Computed values

When a N interstitial (N$_\text{i}$) in orthorhombic antiperovskite Ca$_{3}$AsN is calculated with DD-RSH-CAM (remark: further charges may be stable), the (+1/-1) level relative to the valence band maximum is 0.75 eV and the (+1/-1) level's depth below the conduction band minimum is 1.17 eV.